Compound, Case, Functional, ²⁷Al nuclear quadrupole coupling constant (NQCC) [MHz], Spin-up minus spin-down electron count in the atom's Voronoi cell [electrons]
AlN, "titanium-silicon pair (Ti_{Al}–Si_{Al}), charge 0, spin 1, about C1 symmetry, nucleus: Al with 4 N at 1.85 to 1.91 Å, 2.95 Å from the atom with the most spin", PBEsol on HSE06 geometries, 1.26, 0.025